Computed values

LAK gives L12 Ag3In a bulk elastic modulus of 63 GPa.